First-principles data

rev-vdW-DF2 run on MgCd2SnO4 (Imm2) finished: reflectance at 589 nm = 29.18 %, refractive index at 589 nm = 1.988, extinction coefficient at 589 nm = 1.516, refractive index at 193 nm = 1.550, extinction coefficient at 193 nm = 1.071
PET-OMat-S (machine-learned potential) run on Ni4PtAl5 (#123) (remark: without LO-TO splitting) finished: top optical phonon = 352 cm-1
PBEsol run on hexagonal close-packed Al, +1.6% uniaxial strain along [0001] (remark: doubtful: the k-mesh, or the interpolation on it, may be too coarse) finished: energy relative to the unstrained cell = 2.440 meV/atom, uniaxial stress, positive in tension = 2.477 GPa
HSE06 run on Na2BiFeO4 (#10), on the lattice of Na2TlFeO4 finished: calculated band gap = 1.8 eV
HSE06 run on Hf3Sc3CoSb2 (#189) finished: energy of formation = -0.6 eV/atom
MACE-MPA-0 (machine-learned potential) run on V4Ni (#69), at 12 GPa finished: volume = 12 Å³/atom
r2SCAN run on Sc4Mn2Fe2Si3Ge (#6), -3% biaxial strain in the (010) plane finished: lattice constant a = 6.477 Å, lattice constant b = 3.921 Å, lattice constant c = 7.444 Å, density = 4.904 g/cm³, mean distance to the nearest neighbour = 2.546 Å, shortest distance from Ge to its first shell of neighbours = 2.505 Å
vdW-DF2 run on VSb3Se8 (#166) finished: volume = 29 Å³/atom